Calculated properties

We ran rev-vdW-DF2 on atomic F adsorbed on N-terminated ε-TaN(10-11) and found that its shortest bond from adsorbate F to surface Ta is 1.90 Å.